compound	space group	method	result
L21 Mn2CrAl	Fm-3m	BEEF-vdW	maximum local magnetic moment 1.17 μB; spontaneous magnetization 0.25 T; modulus of the electron spin polarization P(E$_F$) 92 %
Ca$_3$Ga$_2$P$_4$	C2/c, no. 15	r2SCAN	volume per atom 22 A^3/atom
iron(II,III) oxide (Fe$_3$O$_4$)	C2/m, no. 12	HSE06	HSE06 band gap 0.71 eV
Cs$_2$HfP$_2$	Ibam, no. 72	PBE	ρ 4.40 g/cc; energy relative to the most stable decomposition products -12 meV/atom; cohesive energy 3.67 eV atom⁻¹
VTcB$_2$	Imma, no. 74	the RPA on formation and cohesion (on PBEsol's orbitals)	E$_f$ (RPA) -0.62 eV atom⁻¹; cohesive energy in the random-phase approximation 6.33 eV atom⁻¹
CoBeB	Fmmm	r2SCAN	enthalpy of formation -0.2 eV atom⁻¹
Pd$_6$PbTe$_2$	I4mm, no. 107	r2SCAN	ρ 10.47 g/cc; energy relative to the most stable decomposition products 23 meV/atom; cohesive energy 3.89 eV atom⁻¹; Fermi-level density of states 0.40 per eV per atom
Sr2CuF6	Cmce	r2SCAN	enthalpy of formation -3.4 eV atom⁻¹
KMnCl$_4$	P2$_1$/c, no. 14	r2SCAN+U+rVV10	calculated E$_g$ (direct) 1.26 eV
Pa5U2N12	P-1	PBE	calculated energy gap 0.0 eV
Ac$_2$ThGeSe$_3$	Cc, no. 9	r2SCAN+rVV10	bulk modulus B$_0$ 69 GPa
Zr$_5$S$_9$Cl$_2$	C2/m, no. 12	HSE06	calculated energy gap 1.4 eV
NaLiInGaTe4	I-4	r2SCAN+rVV10	enthalpy of formation -0.7 eV atom⁻¹
EuPt$_2$Al$_2$	I4/mmm, no. 139	r2SCAN	volume per atom 19 A^3/atom
RbIF$_6$	Fm$\bar{3}$m, no. 225	HSE06	calculated energy gap 5.5 eV
Mn$_4$Sb$_2$Te	I$\bar{4}$m2, no. 119	HSE06	calculated energy gap 1.1 eV